{"formula": "BeP2O4F4", "sg": "I4122", "xc": "r²SCAN+rVV10", "heat of formation [eV atom⁻¹]": -2.73}